First-principles data

Sn₂Cd₂S₂TeSe in Pmm2
functional: DFT (LDA)
remark: doubtful: it includes the strain energy of another functional's geometry
E_mix (ref. SnCdSSe and SnCdSTe, both Pmmn): 10.87 meV atom⁻¹